the SiH$_2$(GeH$_3$)-H + ClO⁻ reaction (Si-H oxidation in water, cluster model of SiGe) (microsolvated by 3 additional H2O, c(etchant) = 1 mol/L, oxidation in multiple steps) was studied in DLPNO-CCSD(T)/CBS//B3LYP-D4 plus ωB97M-V/SMD solvation (remark: this method missed its lab check; the change with temperature is unreliable; only the oxidant's O transfer was searched, and its Cl transfer may be much faster), where its decadic logarithm of the Eyring–Polanyi rate per bond in s⁻¹ at 80 °C with etchant at 1 mol dm⁻³ equals -0.4.
Within r²SCAN, an O atom (bonded to 3 Ga; to 2 Ga without the defect; 3.70 Å from the defect) at interstitial H (charge -1; as H on metal; nearest metals Ga at 1.7 Å, Ga at 1.9 Å, Ga at 2.7 Å, Ga at 3.3 Å and Ga at 3.4 Å) in amorphous GaZnO_x (Ga/Zn = 5/1) (remark: such values missed their lab check; a learned potential made the glass; usually not the lowest form at this charge) is found to have a C_Q(¹⁷O) of 6.38 MHz and an asymmetry η$_Q$ of the quadrupole coupling tensor of 0.27.
IrF6 adsorbed on Si-terminated IrSi(011) (axes b < a < c) precovered with 7.6 CH3 per nm² (in-plane cell area 1.57 nm²) was studied in rev-vdW-DF2 (remark: this method missed its lab check on clean surfaces; the layer rearranges into a higher form than its reference, and a lower one may exist; it may split as it lands), where its adsorption energy difference from the bare surface (positive if weaker) equals 1.42 eV.
A vacancy on the carbon sublattice neighboring a substitutional vanadium impurity at the silicon site in 4H-SiC [P6$_3$mc] (on the hexagonal C and hexagonal Si sites, net moment 2 μB at charge +1 and 1 μB at charge 0) was studied in r2SCAN + one-dimensional multiphonon theory with HSE06 coupling (remark: the spin is unsure; from an extrapolated curve; other routes probably dominate; such values missed their lab check badly, and real capture can be far faster), where its σ$_n$(T = 300 K) for direct multiphonon capture of an electron at a defect of charge +1 equals 5.1e-20 cm².
Within HSE06 ΔSCF on r2SCAN+rVV10 geometries, a C atom (bonded to 2 H, N and C; one of 4 alike) of intact adsorbed SiH2(NEt2)2 on clean (-111)-oriented monoclinic ZrO$_2$ surface (adsorbate coverage of 0.75 per nm²) (remark: not checked against measurements) is found to have a ΔE$_B$ C 1s (ref. C bonded to 2 H, N and C in gaseous BDEAS) of -0.60 eV.
Within HSE06 on r2SCAN+rVV10 geometries, P42/nmc-phase ZrO$_2$ whose cation sites are 6.25% Ca and whose O sites are 3.12% vacant, the vacancies compensating the dopant (polar-phase (111) in-plane lattice, ε$_∥$ = 0%, this phase in its lowest-energy epitaxial orientation, single quasirandom Zr$_{30}$Ca$_2$O$_{62}$ supercell) (remark: the same calculation in r2SCAN+rVV10 missed its lab check; the polar phase is strongly distorted) is found to have a ΔE relative to the polar Pca2_1 film of -11.4 meV per formula unit.
A loss peak (mostly the O-H stretch of hydrogen-bonded OH bonded to Si) in the infrared difference spectrum (after less before, reacting groups only, field normal to the surface, 20 cm-1 line width) of the step O-MoOCl3* + NH3 → O-MoOCl2(NH2)* + HCl (earlier: MoOCl4 binds at O-H and loses Cl as HCl) on hydroxylated α-cristobalite SiO$_2$(101) (single silanols, 4.9 OH/nm²) (in-plane cell area of 1.6 nm²) was studied in r2SCAN+rVV10 (remark: such values missed their lab check in r2SCAN+rVV10; the product may have lower forms), where its ν̃_harm equals 3677 1/cm.
O vacancy with added H near the amorphous SiO$_2$/amorphous InGaZnO$_4$ interface (a-InGaZnO$_4$ side of interface 2, d = 2.2 Å) was studied in r²SCAN (remark: one site in one model; includes a wider rearrangement of the stack; an unsure charge correction; a lower structure may be missing; the passivant doesn't stay bonded at the defect; not checked against measurements), where its H binding energy relative to interstitial H 6.0 Å into a-InGaZnO$_4$, positive if bound, E$_F$ at the VBM of a-InGaZnO$_4$ equals 0.51 eV and its binding energy of H relative to interstitial H at 6.0 Å into the amorphous InGaZnO$_4$, positive for bound, E$_F$ at the a-InGaZnO$_4$ CBM equals 0.51 eV.
Within RPBE//rev-vdW-DF2, dissociation of adsorbed CH$_3$NH into CH$_2$NH* and H* on Al-terminated Ni$_2$Al$_3$(10-11) (remark: not checked against measurements) is found to have a reaction energy with each species adsorbed separately of 0.16 eV.
An O atom (bonded to 2 In and 1 Ga; 3.09 Å from the defect) at an O vacancy holding one H (charge +1; as H on metal; the missing O was bonded to 1 In, 1 Ga and 2 Zn; nearest metals In at 2.0 Å, Zn at 2.1 Å, Zn at 2.3 Å, Ga at 2.5 Å and In at 3.6 Å) in amorphous phase of In-Ga-Zn-O with 3:2:1 cation stoichiometry was studied in r²SCAN (remark: not checked against measurements; a learned potential made the glass; includes a lasting rearrangement of the glass; without the cell's charged background, about 0.2 eV higher per unit of positive charge; with the core hole its sign may differ), where its initial-state contribution to the O 1s binding energy shift from the average over O atoms in the defect-free film equals 0.26 eV and its change in the atom's initial-state O 1s binding energy on introducing the defect equals -0.08 eV.
One Kr atom in amorphous Y$_2$Si$_2$O$_7$ network (most favorable site in one cell, center to nearest glass atom 2.43 Å before insertion, shortest contact after insertion 2.86 Å for Kr–O) was studied in rev-vdW-DF2 on r2SCAN+rVV10 geometries (remark: not checked against measurements; a learned potential made the glass; bonds of the glass change), where its solution energy (relative to the free gas, negative if bound) equals 0.94 eV.
Within rev-vdW-DF2, the band of the O-H stretch of OH bonded to Ga (2 modes per cell) at the reacting site after the step O-H* + MoO2Cl2 → O-MoO2Cl* + HCl on (OH + H)/GaAs(110) at full coverage (one OH atop each surface Ga, one H atop each surface As) (in-plane cell area of 1.4 nm²) (remark: the product may have lower forms) is found to have an average length of the stretching bonds of 0.975 angstrom.
Within r2SCAN+rVV10, an N atom (in C6H18N3Sn; bonded to 2 C and Sn) of the adsorbed product of the step Sn(NMe2)4 → Sn(NMe2)3* + NMe2* on clean (-111)-oriented monoclinic HfO$_2$ surface (adsorbate coverage of 0.76 per nm²) (remark: the product may have lower forms) is found to have a r(N-C) of 1.45 angstrom, a r(N-Sn) of 2.03 angstrom and a perpendicular height above the outermost heavy atom of the adsorbate-free substrate of 2.9 angstrom.
A substitutional hydrogen impurity at the phosphorus site in zinc-blende BP (q = +2, with off-site relaxation of the hydrogen atom) was studied in r²SCAN, where its off-center displacement of H equals 0.73 angstrom.
the transition state in the aqueous oxidation of the Ge-H bond of GeH3-H by H2O2 with F⁻ (3 further explicit waters, etchant at 1 mol/L, its parts already together, one-step oxidation; at this point: Ge-O forms, H-O forms, Ge-H breaks, O-O breaks and H transfer) was studied in ωB97M-V/SMD//B3LYP-D4 (remark: probably too high, as this functional overestimates saddles with a long O-O bond), where its WBI of the Ge–H bond to the leaving group equals 0.75, its partial charge on the central Ge from IAO population analysis equals 0.43 e, its IAO partial charge of the leaving hydrogen atom equals -0.01 e and its Wiberg bond order of the Ge–O bond being formed equals 0.14.
oxygen diffusion along the CSL heterointerface of Mo(110) and N-terminated TaN(0001) in the WC structure (15:14 surface unit cells, twist angle 0.4°, in-plane strain in TaN of 1.4% and -0.7%) was studied in r²SCAN (remark: this method missed its lab check; an idealized interface; metastable, as the host can rebuild around the defect), where its interstitial oxygen energy relative to the most stable oxygen state there equals 0.00 eV.
Within PBEsol on HSE06 geometries, a substitutional germanium impurity at the aluminum site neighboring a substitutional calcium impurity at the aluminum site in w-AlN (charge +1, spin 1/2, about C1 symmetry, nucleus: Ge with 4 N at 1.81 to 1.88 Å, part of the defect, 5.25 Å from the atom with the most spin) is found to have a germanium-73 quadrupole coupling constant (QCC) of 17.9 MHz and a Voronoi spin population of the atom of 0.000 electrons.
Within HISS, a substitutional vanadium impurity at the titanium site in rutile (TiO$_2$) (μ$_{tot}$(q = +1) = 0 μB, μ$_{tot}$(q = 0) = 1 μB) (remark: depends on the cell's size; such values missed their lab check) is found to have a vertical PL energy, conduction band electron captured by the defect at q = +1 of 0.99 eV and an E$_{abs}$ for electron photoemission to the conduction band from q = 0 (vertical) of 3.76 eV.
Within r²SCAN, the indium arsenide InAs [F-43m] (under (001)[100] shear, all other stress components relaxed) (remark: past the peak, where the crystal may have given way) is found to have an energy increase ΔE relative to the unsheared crystal at 31.5% shear strain of 382.5 meV atom⁻¹.
An In atom (with a share of the trapped electrons; neighbours O at 2.05, 2.06 and 2.19 Å; nearest metal In at 2.82 Å; 2.88 Å from the defect) at an O vacancy holding one H (charge -1; as H on metal; the missing O was bonded to 3 In; nearest metals In at 1.7 Å, In at 2.0 Å, In at 2.3 Å, In at 2.9 Å and Zn at 3.4 Å) in amorphous InZnO_x (In/Zn = 5/1) was studied in r2SCAN ΔSCF (remark: not checked against measurements; a learned potential made the glass; the structure isn't a minimum in HSE06; it may ionize in a larger cell; metals trap two of the electrons, and in HSE06 such forms are almost never as stable as charge +1; without the cell's charged background, about 0.2 eV higher per unit of positive charge), where its indium 3d core-level binding energy minus its mean value in the film without defects equals -0.41 eV.
Within r2SCAN+rVV10, initially adsorbate-free p(2×2) buckled-dimer Si$_{0.5}$Ge$_{0.5}$(100), bearing 9.8 adsorbed O atoms per nm² (surface area of 1.23 nm² per cell) (remark: a rebuilt layer, which a real surface needn't reach; from a provisional projection; one random arrangement of the alloy) is found to have a mean ICOHP for O-Si pairs where the added O binds to 2 Si of -8.57 eV and a mean BO(O–Si) by ICOBI, added O bonded to 2 Si of 0.76.
the aqueous cleavage of the In-O bond of In(OH)2(H2O)-OSn(OH)3 (a cluster model of an oxide of In, Ga, Zn or Sn, such as IGZO or ITO) by oxalic acid (pathway with the entering group first bound to the metal, at 1 M etchant with 3 more explicit waters) was studied in ωB97M-V/C-PCM//B3LYP-D4 (remark: this method missed its lab check; no saddle was found, so a constrained structure stands in for it; includes the metal's uptake of water; the metal may hold too few waters; forms with a further bridge, which can be much lower, were left out), where its ΔG$_{TS2}$ relative to the free reactants (In-O bond forming, T = 25 °C) equals -73.0 kJ mol⁻¹.
An O atom (bonded to 2 In and 1 Ga; 3.97 Å from the defect) at an O vacancy (charge 0; the missing O was bonded to 2 In and 2 Ga; nearest metals In at 1.9 Å, Ga at 1.9 Å, Ga at 2.4 Å, In at 2.4 Å and In at 3.6 Å) in amorphous phase of In-Ga-Zn-O with 2:3:1 cation stoichiometry was studied in r²SCAN (remark: such values missed their lab check; a learned potential made the glass), where its C_Q(¹⁷O) equals 3.83 MHz and its asymmetry η$_Q$ of the quadrupole coupling tensor equals 0.84.
the elementary step CoH(PF$_3$)$_4$* → Co(PF$_3$)$_4$* + H* on CoSi(100) (Co/Si termination, N(CH$_3$)$_2$ precoverage 2.6 nm⁻²) (in-plane cell area 1.56 nm²) was studied in rev-vdW-DF2 (remark: this method missed its lab check on clean surfaces' barriers; it may split as it lands), where its activation barrier relative to the adsorbed reactant equals 0.38 eV.
A substitutional silicon impurity at the gallium site neighboring a substitutional carbon impurity at the oxygen site in monoclinic Ga$_2$O$_3$ (charge 0, spin 1/2, on the Ga site with 4 O at a mean 1.84 Å and the O site with 3 Ga at a mean 1.87 Å, about C1 symmetry, nucleus: O with 1 Si at 1.68 Å and 2 Ga at 2.05 to 2.15 Å, 2.81 Å from the atom with the most spin) was studied in r2SCAN on HSE06 geometries, where its nuclear quadrupole coupling constant of ¹⁷O equals -3.05 MHz and its Voronoi spin population of the atom equals 0.015 electrons.
Within r²SCAN, the metal atom (of those within 4 Å) whose 1s level changes most at an O vacancy (charge +2) in amorphous GaZnO_x (Ga/Zn = 1/2) (remark: such values missed their lab check; a learned potential made the glass; most sites include a lasting rearrangement of the glass) is found to have an absolute ⁶⁷Zn C_Q (mean of 25 sites where that metal is Zn) of 40.2 MHz, a lowest absolute value of C_Q(⁶⁷Zn) across 25 Zn-occupied sites of 8.2 MHz, a ⁶⁷Zn C_Q magnitude (max of 25 Zn sites) of 58.4 MHz, a ⁶⁷Zn NQCC (C_Q) magnitude scatter (1σ, N = 25 Zn sites) of 15.1 MHz, a mean ⁶⁷Zn abs(C_Q), 14 sites bonded to 3 O of 50.8 MHz and a mean ⁶⁷Zn abs(C_Q), 11 sites bonded to 4 O of 26.6 MHz.
Within r²SCAN, N on P's site next to interstitial H in zinc-blende InP [F-43m] (charge 0, C3v symmetry, local vibrational mode: the 4th highest of 4) (remark: may lie within the host's longitudinal optical band) is found to have a harmonic frequency shift on replacing the defect's hydrogen with deuterium of -5.8 1/cm, a harmonic isotopic frequency ratio ω_H/ω$_D$ (D substituted for the H atom of the defect) of 1.016 and a change in harmonic vibrational frequency on ¹⁵N labelling of the ¹⁴N atom of the defect of -5.8 1/cm.
Within HSE06, an O vacancy with added F near the interface of nitrided SiO2 on the polar faces of 4H-SiC (0.9 Å into the amorphous SiO$_2$ from interface 1, the Si face, (0001), of 4H-SiC against nitrided SiO$_2$) (remark: one site in one model) is found to have a M$_{tot}$ (spin) for charge state +1 of 0.00 μB, a shortest bond distance from the F atom, to a neighbouring Si, charge state +1 of 1.764 angstrom and a partial charge of the fluorine atom from intrinsic atomic orbitals, charge state +1 of -0.45 e.
Within RPBE ΔSCF on r2SCAN+rVV10 geometries, a Si atom (bonded to O and 3 C) of intact adsorbed SiMe3(OH) on adsorbate-free Ir(111) (adsorbate coverage of 0.98 per nm²) (remark: its lab check passed, but had no case like this) is found to have a binding energy of the Si 2p3/2 photoemission line (zero at the Fermi level, calibrated using one measured line) of 100.92 eV.
the dissociation of adsorbed CH$_2$C into adsorbed CHC and H on the Si/Ti-terminated Ti$_5$Si$_3$(0001) surface was studied in r2SCAN+rVV10//rev-vdW-DF2 (remark: the same calculation in rev-vdW-DF2 missed its lab check; run without spin, with rev-vdW-DF2's change with spin added; the program warned about an electronic state; an adsorbed atom has sunk below the surface), where its activation barrier relative to the adsorbed reactant equals 0.50 eV.
Within ωB97X-D3(BJ), the bimolecular gas-phase exchange TiH$_3$I + BH$_3$ → TiH$_4$ + BH$_2$I is found to have a new Ti–H bond length in the first product of 1.69 angstrom, a MBO(Ti–H) for the new bond in the first product of 0.97, a q$_{Hirshfeld}$(Ti) in product 1 of 0.57 e, an interatomic distance R(B-I) of the newly created bond in the second product of 2.10 angstrom, a MBO of the newly formed B–I bond in product 2 of 1.36 and a q$_{Hirshfeld}$(B) in product 2 of 0.12 e.
Within LAK on r2SCAN geometries, an In atom (bonded to 5 O; 3.90 Å from the defect) at interstitial H (charge -1; as H on metal; nearest metals In at 1.9 Å, In at 2.0 Å, In at 2.9 Å, In at 3.3 Å and In at 3.4 Å) in amorphous In2O3 (remark: such values missed their lab check, which had only other elements; a learned potential made the glass; the structure isn't a minimum in HSE06; usually not the lowest form at this charge; the sign means little, as η is near 1) is found to have a nuclear quadrupole interaction constant C_Q(¹¹⁵In) of -166 MHz.